Computed values

Compound	Case	Functional	Remark	Result
clean TiN(100)	reaction Ru(tmm)(CO)3 → Ru(tmm)(CO)2* + CO* (Ru(tmm)(CO)3 = tricarbonyl(trimethylenemethane)ruthenium) at a full inhibitor layer of p-toluidine (bound by toluidine → C7H8N* + ½ H2; 5.6 per nm²), less one molecule per cell,, simulation cell cross-section 1.78 nm²	r²SCAN+rVV10	not checked against measurements; from a constrained structure, not a true saddle	ETS relative to the separated reactants 4.18 eV; shift of the transition-state energy by the inhibitor, inhibited less uninhibited surface, each at its best site 4.95 eV
Mo(110) with a (2×1) overlayer of 0.5 ML O in threefold hollow sites	reaction Ru(EtCp)2 → C14H17Ru* + H* (by C-H scission, on the surface's metal atoms; Ru(EtCp)2 = bis(ethylcyclopentadienyl)ruthenium) at a full inhibitor layer of aniline (bound by aniline → C6H6N* + ½ H2; 3.9 per nm²), less one molecule per cell,, simulation cell cross-section 1.82 nm²	r²SCAN+rVV10	not checked against measurements	ETS relative to the separated reactants 0.72 eV; ETS − EIS, with the adsorbed state as initial state (IS) 1.53 eV; shift of the transition-state energy by the inhibitor, inhibited less uninhibited surface, each at its best site 1.15 eV; reaction energy to the adsorbed products, relative to the separated reactants -0.10 eV
bare cubic TaN(100), distorted	reaction C4H12NSi* + NH3 → C4H14N2Si + H* at a full inhibitor layer of bis(dimethylamino)dimethylsilane (bound by SiMe2(NMe2)2 → SiC4H12N* + C2H6N*; 1.3 per nm²), 1.54 nm² cell	optB88-vdW//r²SCAN+rVV10	r2SCAN+rVV10 missed its lab check on layers' densities and losses; from a constrained structure, not a true saddle; its electronic state is in doubt; the ideal slab's distortion is peculiar to this cell	ETS relative to the separated reactants 1.77 eV
clean W(110)	reaction C4H9S* + H2 → BuSH + H* at a full inhibitor layer of butanethiol (bound by BuSH → C4H9S* + ½ H2; 6.1 per nm²), simulation cell cross-section 1.48 nm²	optB88-vdW//r²SCAN+rVV10	r2SCAN+rVV10 missed its lab check on layers' densities and losses; a higher saddle may lie on the way; a lower path may exist	ETS relative to the separated reactants 0.87 eV; greatest barrier out of a local minimum on the reaction path 1.66 eV
a-Al2O3 slab with 7.2 surface OH per nm²	reaction O-H* + MoO2Cl2 → O-MoO2Cl* + HCl at a full inhibitor layer of (dimethylamino)dimethyl(octyl)silane (bound by SiMe2(nOct)(NMe2) + H* → SiC10H23* + C2H7N; 2.7 per nm²), less one molecule per cell,, simulation cell cross-section 1.11 nm²	rev-vdW-DF2//r²SCAN+rVV10	not checked against measurements; one patch of a glass that a learned potential made; the slab has a lower form; the top may be a constrained point on the way into the layer	ETS relative to the separated reactants -0.31 eV
amorphous Si3N4 with 4.3 NH2 and 4.3 NH per nm²	reaction N-H* + Mn(EtCp)2 → N-Mn(EtCp)* + EtCpH (Mn(EtCp)2 = bis(ethylcyclopentadienyl)manganese), 1.16 nm² cell	optB88-vdW//r²SCAN+rVV10	r2SCAN+rVV10 missed its lab check on barriers; its edge-sharing tetrahedra may be unusually reactive; one patch of a glass that a learned potential made; the gas's spin state is unsure; the slab has a lower form	ETS relative to the separated reactants -0.66 eV
4H-SiC(0001) slab with every top-layer silicon atom terminated by one hydrogen atom	reaction Si-H* + MoF6 → Si-MoF5* + HF, simulation cell cross-section 0.98 nm²	optB88-vdW//r²SCAN+rVV10	r2SCAN+rVV10 missed its lab check on barriers; its electronic state is in doubt; on the hexagonally stacked one of this polytype's two terraces	ETS relative to the separated reactants 2.22 eV
disordered RuO2 layer on Ru(0001), with 3.8 OH per nm² (a model of ruthenium's native oxide)	reaction O-H* + HfCpCl3 → O-HfCl3* + CpH (HfCpCl3 = trichloro(cyclopentadienyl)hafnium), 1.57 nm² cell	RPBE//r²SCAN+rVV10	r2SCAN+rVV10 missed its lab check on barriers; a structure isn't fully relaxed; its electronic state is in doubt; one patch of a glass that a learned potential made	ETS relative to the separated reactants 1.45 eV
bare Cu(111)	reaction [C4H10Si]H* + Ru(EtCp)2 → [C4H10Si]Ru(EtCp)* + EtCpH (Ru(EtCp)2 = bis(ethylcyclopentadienyl)ruthenium) at a full inhibitor layer of butylsilane (bound by SiH3(nBu) → SiC4H11* + ½ H2; 6.1 per nm²), 1.48 nm² cell	r²SCAN+rVV10	not checked against measurements; from a constrained structure, not a true saddle	ETS relative to the separated reactants 9.78 eV; ETS − EIS, with the adsorbed state as initial state (IS) 10.24 eV
clean Ru(0001)	reaction [C6H6N]* + Si(OH)(OtBu)3 → OH* + [C6H6N]Si(OtBu)3* (Si(OH)(OtBu)3 = tris(tert-butoxy)(hydroxy)silane) at a full inhibitor layer of aniline (bound by aniline → C6H6N* + ½ H2; 1.9 per nm²), simulation cell cross-section 1.57 nm²	rev-vdW-DF2//r²SCAN+rVV10	not checked against measurements; an unconfirmed saddle	ETS relative to the separated reactants 0.12 eV; ETS − EIS, with the adsorbed state as initial state (IS) 1.49 eV
AlN(0001), with NH2 on three in four of the top Al atoms and NH3 on the rest, carrying the product of N-H* + MoO2(acac)2 → N-MoO(OH)(acac)2*	reaction MoO(OH)(acac)2* + H2 → MoHO(OH)(acac)* + Hacac, simulation cell cross-section 1.00 nm²	optB88-vdW//r²SCAN+rVV10	not checked against measurements; an unconfirmed saddle; the polar slab has an unscreened field; the precursor's own reaction is doubtful; the saddle covers only part of the step	ETS relative to the separated reactants 0.80 eV
clean Co(0001)	reaction [C2H5O]* + MoCl5 → Cl* + [C2H5O]MoCl4* at a full inhibitor layer of ethanol (bound by EtOH → C2H5O* + ½ H2; 5.4 per nm²), less one molecule per cell,, simulation cell cross-section 1.47 nm²	rev-vdW-DF2//r²SCAN+rVV10	not checked against measurements; from a constrained structure, not a true saddle; its electronic state is in doubt; the reference layer relaxed to a lower form	ETS relative to the separated reactants -1.79 eV; ETS − EIS, with the adsorbed state as initial state (IS) 1.18 eV
amorphous SiO2 with 4.1 F per nm²	reaction Ru(PhEt)(Et-chd) → Ru(PhEt)* + Et-chd (Ru(PhEt)(Et-chd) = (1-ethyl-1,4-cyclohexadiene)(ethylbenzene)ruthenium), 1.45 nm² cell	rev-vdW-DF2//r²SCAN+rVV10	r2SCAN+rVV10 missed its lab check on barriers; a higher saddle may lie on the way; a lower path may exist; a structure isn't fully relaxed; an unconfirmed saddle; one patch of a glass that a learned potential made; the slab has a lower form	ETS relative to the separated reactants 1.29 eV
clean Pt(111)	reaction Ru(tmm)(CO)3 → Ru(tmm)(CO)3* (between the inhibitors; Ru(tmm)(CO)3 = tricarbonyl(trimethylenemethane)ruthenium) at a full inhibitor layer of pyridine (bound by pyridine → C5H4N* + ½ H2; 4.2 per nm²), less one molecule per cell,, simulation cell cross-section 1.67 nm²	optB88-vdW//r²SCAN+rVV10	not checked against measurements; the inhibitors move aside, over an unknown barrier; the top may be a constrained point on the way into the layer	ETS relative to the separated reactants 0.53 eV; ETS − EIS, with the adsorbed state as initial state (IS) 1.25 eV
amorphous HfO2 with 6.7 OH per nm²	reaction O-H* + Y(MeCp)3 → O-Y(MeCp)2* + MeCpH (Y(MeCp)3 = tris(methylcyclopentadienyl)yttrium) at a full inhibitor layer of butanethiol (bound by BuSH + OH* → C4H9S* + H2O; 3.3 per nm²), 1.19 nm² cell	ωB97M-V//r²SCAN+rVV10	not checked against measurements; a spectator ligand has slipped on or left its metal; a surface atom is drawn up, over an unknown barrier; an unconfirmed saddle; one patch of a glass that a learned potential made	ETS relative to the separated reactants 1.40 eV; shift of the transition-state energy by the inhibitor, inhibited less uninhibited surface, each at its best site 2.15 eV
wurtzite CoO(0001) with 5.7 bridging OH per nm² (a model of cobalt's native oxide)	reaction O-H* + MoO2Cl2 → O-MoO2Cl* + HCl at a full inhibitor layer of butylphosphonic acid (bound by BuPO3H2 → PC4H10O3* + H*; 2.8 per nm²), 1.40 nm² cell	HSE06-D3(BJ)//r²SCAN+rVV10	not checked against measurements; an unconfirmed saddle; its electronic state is in doubt	ETS relative to the separated reactants 0.21 eV; ETS − EIS, with the adsorbed state as initial state (IS) 1.49 eV; shift of the transition-state energy by the inhibitor, inhibited less uninhibited surface, each at its best site 1.74 eV